Compound & Functional & Remark & Activation energy from the adsorbed reactant [eV] \\
\hline
the reaction CF2C(O)O* → CFC(O)O* + F* on Ru(0001) & rev-vdW-DF2 & this method missed its lab check & 0.43 \\
surface reaction Mo(cyclo[CCHCHCHCH])_ads → Mo_ads + cyclo[CCHCHCHCH]_ads on Mo(321) & r²SCAN+rVV10//rev-vdW-DF2 & the same calculation in rev-vdW-DF2 missed its lab check & 0.54 \\